According to CCSD(T)//ωB97X-D3(BJ), gaseous Cr(CO)2 (name: dicarbonylchromium) (remark: not checked against measurements; a ground state's spin is unsure) has an adiabatic electron affinity of 0.77 eV and an anion vertical detachment energy of 0.88 eV.
According to PBE0-D3(BJ)//ωB97X-D3(BJ), gaseous Ru(PhEt)(C4H6) (name: (butadiene)(ethylbenzene)ruthenium) (remark: not checked against measurements; the ion is at best metastable) has an adiabatic electron affinity of -0.54 eV and an anion vertical detachment energy of 0.29 eV.
At the PBE0-D3(BJ)//ωB97X-D3(BJ) level, gaseous TeF2 (name: tellurium difluoride) (remark: this method's mean absolute error is over its lab check's limit) shows an adiabatic electron affinity of 2.31 eV.
At the PBE0-D3(BJ)//ωB97X-D3(BJ) level, gaseous MgCpH (name: (cyclopentadienyl)hydridomagnesium) (remark: not checked against measurements; more diffuse functions might bind the anion more; the ion is at best metastable) shows an adiabatic electron affinity of -0.08 eV and an anion vertical detachment energy of 0.32 eV.
According to CCSD(T)//ωB97X-D3(BJ), gaseous Mo(O)H2 (name: dihydridooxomolybdenum) (remark: not checked against measurements; a ground state's spin is unsure; spin-contaminated) has an adiabatic electron affinity of 1.37 eV and an anion vertical detachment energy of 1.35 eV.
At the PBE0-D3(BJ)//ωB97X-D3(BJ) level, gaseous S2F10 (name: disulfur decafluoride) (remark: this method's mean absolute error is over its lab check's limit) shows an adiabatic electron affinity of 3.31 eV.
According to B2GP-PLYP-D3(BJ)//ωB97X-D3(BJ), gaseous PH2F (name: fluorophosphine) (remark: not checked against measurements; the ion is at best metastable) has an adiabatic electron affinity of -0.46 eV and an anion vertical detachment energy of 0.72 eV.
At the ωB97M-V//ωB97X-D3(BJ) level, gaseous WSCl (name: chlorosulfidotungsten) (remark: not checked against measurements; a ground state's spin is unsure) shows an adiabatic electron affinity of 2.25 eV and an anion vertical detachment energy of 2.36 eV.
At the B2GP-PLYP-D3(BJ)//ωB97X-D3(BJ) level, gaseous Rh(O2CH) (name: (formato)rhodium) (remark: not checked against measurements; a ground state's spin is unsure) shows an adiabatic electron affinity of 1.08 eV and an anion vertical detachment energy of 1.40 eV.
At the r2SCAN-D4//ωB97X-D3(BJ) level, gaseous AlEtCl2 (name: dichloro(ethyl)aluminium) (remark: not checked against measurements) shows an adiabatic electron affinity of 0.96 eV and an anion vertical detachment energy of 2.00 eV.
At the r2SCAN-D4//ωB97X-D3(BJ) level, gaseous SiF(OH) (name: fluoro(hydroxo)silicon) (remark: not checked against measurements; more diffuse functions might bind the anion more; the ion is at best metastable) shows an adiabatic electron affinity of 0.14 eV and an anion vertical detachment energy of 0.36 eV.
At the PBE0-D3(BJ)//ωB97X-D3(BJ) level, gaseous GaH3(SMe2) (name: (dimethyl sulfide)trihydridogallium) (remark: not checked against measurements; the ion is at best metastable; a dipole-bound anion wouldn't show in this basis) shows an adiabatic electron affinity (the anion is in loosely held pieces) of -0.15 eV.
According to PBE0-D3(BJ)//ωB97X-D3(BJ), gaseous Mn(CO)2 (name: dicarbonylmanganese) (remark: not checked against measurements; a ground state's spin is unsure) has an adiabatic electron affinity of 0.71 eV and an anion vertical detachment energy of 0.82 eV.
According to CCSD(T)//ωB97X-D3(BJ), gaseous MoF2(NH2) (name: amidodifluoromolybdenum) (remark: not checked against measurements; a ground state's spin is unsure) has an adiabatic electron affinity of 0.83 eV and an anion vertical detachment energy of 0.85 eV.
According to ωB97M-V//ωB97X-D3(BJ), gaseous AlMe2F (name: fluorodimethylaluminium) (remark: not checked against measurements; the ion is at best metastable) has an adiabatic electron affinity of -0.04 eV and an anion vertical detachment energy of 0.75 eV.
At the ωB97M-V//ωB97X-D3(BJ) level, gaseous Sc(NHMe)2 (name: bis(methylamido)scandium) (remark: not checked against measurements) shows an adiabatic electron affinity of 0.65 eV.
According to ωB97M-V//ωB97X-D3(BJ), gaseous Bi(vinyl)3 (name: trivinylbismuth) (remark: not checked against measurements; the ion is at best metastable) has an adiabatic electron affinity of -0.29 eV and an anion vertical detachment energy of 0.59 eV.
At the PBE0-D3(BJ)//ωB97X-D3(BJ) level, gaseous Ir(C2H4) (name: (ethylene)iridium) (remark: not checked against measurements; a ground state's spin is unsure) shows an adiabatic electron affinity of 0.64 eV and an anion vertical detachment energy of 0.63 eV.
At the ωB97M-V//ωB97X-D3(BJ) level, gaseous GeH2(OiPr) (name: dihydrido(isopropoxo)germanium) (remark: not checked against measurements) shows an adiabatic electron affinity of 1.86 eV.
At the ωB97M-V//ωB97X-D3(BJ) level, gaseous CCl2CH (remark: not checked against measurements) shows an adiabatic electron affinity (the anion is in loosely held pieces) of 3.01 eV.
According to ωB97M-V//ωB97X-D3(BJ), gaseous CH3NHC(CH3)CHCO (remark: not checked against measurements; a ground state's spin is unsure) has an adiabatic electron affinity of 0.08 eV.
At the r2SCAN-D4//ωB97X-D3(BJ) level, gaseous IrOCl3 (name: trichlorooxoiridium) (remark: not checked against measurements; a ground state's spin is unsure) shows an adiabatic electron affinity of 3.55 eV.
At the ωB97M-V//ωB97X-D3(BJ) level, gaseous Se(NEtMe) (name: (ethylmethylamido)selenium) (remark: not checked against measurements) shows an adiabatic electron affinity of 1.45 eV.
At the r2SCAN-D4//ωB97X-D3(BJ) level, gaseous MoO2(acac) (name: (acetylacetonato)dioxomolybdenum) (remark: not checked against measurements; a ground state's spin is unsure) shows an adiabatic electron affinity of 1.52 eV and an anion vertical detachment energy of 1.73 eV.
At the CCSD(T)//ωB97X-D3(BJ) level, gaseous Pt(PMe3) (name: (trimethylphosphine)platinum) (remark: not checked against measurements; more diffuse functions might bind the anion more) shows an adiabatic electron affinity of 0.27 eV and an anion vertical detachment energy of 0.34 eV.
According to B2GP-PLYP-D3(BJ)//ωB97X-D3(BJ), gaseous Ta(NMe2)3 (name: tris(dimethylamido)tantalum) (remark: not checked against measurements; spin-contaminated; an electronic state is unsure; the ion is at best metastable) has an adiabatic electron affinity of -0.43 eV and an anion vertical detachment energy of 0.04 eV.
According to B2GP-PLYP-D3(BJ)//ωB97X-D3(BJ), gaseous tBu-amd (name: the neutral radical of the N,N'-di-tert-butylacetamidinato ligand) has an adiabatic electron affinity of 2.07 eV.
At the ωB97M-V//ωB97X-D3(BJ) level, gaseous InCl2(py) (name: dichloro(pyridine)indium) (remark: not checked against measurements) shows an adiabatic electron affinity (the anion is in loosely held pieces) of 2.69 eV.
According to B2GP-PLYP-D3(BJ)//ωB97X-D3(BJ), gaseous Ni(NH2) (name: amidonickel) (remark: not checked against measurements; spin-contaminated; an electronic state is unsure; a ground state's spin is unsure) has an adiabatic electron affinity of 1.05 eV.
According to ωB97M-V//ωB97X-D3(BJ), gaseous Hf(OtBu)4 (name: tetrakis(tert-butoxo)hafnium) (remark: not checked against measurements; the ion is at best metastable) has an adiabatic electron affinity of -0.60 eV and an anion vertical detachment energy of 1.52 eV.
At the PBE0-D3(BJ)//ωB97X-D3(BJ) level, gaseous PhOMe (name: anisole) (remark: not checked against measurements; the ion is at best metastable) shows an adiabatic electron affinity (the anion is in loosely held pieces) of -0.35 eV and an anion vertical detachment energy (the anion is in loosely held pieces) of 2.37 eV.
According to ωB97M-V//ωB97X-D3(BJ), gaseous SiHFBr2 (name: dibromofluorosilane) (remark: not checked against measurements) has an adiabatic electron affinity of 0.66 eV and an anion vertical detachment energy of 2.66 eV.